First-principles data

* Zn17Al2 (R-3m, #166): r2SCAN formation energy 0.11 eV/atom
* MnP3O9 (P212121): r²SCAN+U energy above hull 9 meV/atom, density 3.17 g/cm³
* CsRbSiTeSe2 (C2/m, #12): r²SCAN+rVV10 band centre from the valence band top (filled shells, Te 5s) -9.79 eV, electrons per atom (filled shells, Te 5p) 4.8, band centre from the valence band top (filled shells, Te 5p) -1.00 eV, electrons per atom (filled shells, Se 4p) 4.8, band centre from the valence band top (filled shells, Se 4p) -2.10 eV
* Pd8GaSn2 (Immm, #71): r2SCAN interband ε2 (3 eV) 9.2, interband ε2 (5 eV) 5.9
* Sc3SbTe2 (Immm, #71): r²SCAN+rVV10 plasma frequency 4.19 eV, rms Fermi velocity 5.22 ×10⁵ m/s, resistivity times mean free path 15.4 ×10⁻¹⁶ Ω m², lowest plasma frequency 3.71 eV, highest plasma frequency 4.63 eV, resistivity times mean free path along best axis 13.5 ×10⁻¹⁶ Ω m²
* FrKAt2 (R-3m, #166): r²SCAN+rVV10 formation energy -1.49 eV/atom
* Tl3PbCl5 (P4_1, #76): r²SCAN+rVV10 shifted to the HSE06 gap refractive index at long wavelengths 2.18, electronic permittivity 4.73, refractive index at 589 nm 2.27, birefringence at long wavelengths 0.012, birefringence at 589 nm 0.016, Abbe number 18
* Ag2Te3 (R-3m, #166): r²SCAN+rVV10 unscreened plasma energy of free electrons 5.80 eV, lowest plasmon 15.76 eV, plasmonic quality −ε1/ε2 at 633 nm 1.4, sunlight absorbed by an opaque piece 22 %, daylight through a 10 nm film 30 %, width of hyperbolic range 0.00 eV
* Ba2Au17 (R-3m, #166): r2SCAN colour CIELAB (L*) 81, colour CIELAB (a*) 5, colour CIELAB (b*) 15, colour CIELAB (C*) 16
* Pd5SbSe (P4/mmm): r2SCAN states at the Fermi level 0.66 per eV per atom
* Sc10C3Bi4 (I4/mmm, #139): r2SCAN states at Fermi level with spin-orbit coupling 0.68 per eV per atom
* ScHfIr4Si2 (Amm2, #38): r2SCAN mean Bader charge (Sc) 1.66 e, mean Bader charge (Hf) 1.85 e, mean Bader charge (Ir) -1.33 e, mean Bader charge (Si) 0.91 e
* Ag13Ga5 (Pm, #6): r2SCAN volume 16.8 Å³/atom
* NiPtSn2 (P-3m1, #164): r2SCAN width of hyperbolic range 0.00 eV, mean interband ε2 from 800 to 2500 nm 21
* CsRbPtSe2 (Imm2, #44): HSE06 computed least direct gap 2.63 eV, computed band gap with spin-orbit coupling 2.02 eV, computed least direct gap with spin-orbit coupling 2.60 eV
* V4Mn2Al3C3 (C2/c, #15): r2SCAN nearest neighbours (V–C) 1.99 Å, nearest neighbours (Mn–C) 2.03 Å, nearest neighbours (Mn–Al) 2.66 Å
* SrCaMgSbAs (Cmc2_1, #36): r²SCAN+rVV10 elastic constant (C11) 95.7 GPa, elastic constant (C12) 31.1 GPa, elastic constant (C13) 28.7 GPa, elastic constant (C22) 71.1 GPa, elastic constant (C23) 25.8 GPa, elastic constant (C33) 52.9 GPa
* BaCd2Sb2 (P-3m1, #164): r²SCAN+rVV10 electrons per atom (filled shells, Ba 5p) 6.0, band centre from the valence band top (filled shells, Ba 5p) -13.81 eV, electrons per atom (filled shells, Cd 4d) 10, band centre from the valence band top (filled shells, Cd 4d) -9.05 eV, electrons per atom (filled shells, Sb 5s) 1.8, band centre from the valence band top (filled shells, Sb 5s) -9.18 eV
* Y6BSe3S2 (C2/m, #12): r2SCAN reflectance (450 nm) 19 %, reflectance (550 nm) 24 %, reflectance (633 nm) 32 %, reflectance (650 nm) 33 %
* Ca3In2Si3O12 (Ia-3d): r²SCAN + SOC r2SCAN gap with the coupling 4.56 eV
* delta-Ti3Hg: r2SCAN interband ε2 (3 eV) 15, interband ε2 (5 eV) 7.2
* Zr3TiSn (P2_1/c, #14): r2SCAN states at the Fermi level per eV per atom of its element (Zr 4d) 0.82, states at the Fermi level per eV per atom of its element (Ti 3d) 1.02, states at the Fermi level per eV per atom of its element (Sn 5s) 0.016, states at the Fermi level per eV per atom of its element (Sn 5p) 0.22
* Ag2TcI6 (R-3, #148): HSE06 computed least direct gap 1.39 eV
* C4H4N8O2 (P2_1/c, #14): HSE06 computed least direct gap 3.44 eV, computed band gap with spin-orbit coupling 3.32 eV
* Ge2SiAs3 (C2/m, #12): r²SCAN+rVV10 electrons per atom (filled shells, As 4p) 3.4, band centre from the valence band top (filled shells, As 4p) -3.36 eV
* Y2PdAu (P4/mmm, #123): r2SCAN permittivity at 633 nm (ε1) -3.1, permittivity at 633 nm (ε2) 6.5
* LaPtGeSi2 (I4mm, #107): r2SCAN resistivity times mean free path along worst axis 45.5 ×10⁻¹⁶ Ω m²
* Li2AgBrCl2 (Cmc2_1, #36): r2SCAN computed least direct gap 3.71 eV
* TlAtBr2 (R-3m, #166): r²SCAN shifted to the HSE06 gap + SOC refractive index at 589 nm (across c) 1.96, refractive index at 589 nm (along c) 2.70
* Ca8PdAg2 (C2/m): r2SCAN resistivity times mean free path along worst axis 21.3 ×10⁻¹⁶ Ω m²
* NiNSe (P2_1/c, #14): r²SCAN+rVV10 states at the Fermi level per eV per atom of its element (Ni 3d) 0.71, states at the Fermi level per eV per atom of its element (N 2p) 0.011, states at the Fermi level per eV per atom of its element (Se 4p) 0.46
* Y3InO (I4/mmm, #139): r2SCAN bulk modulus 73 GPa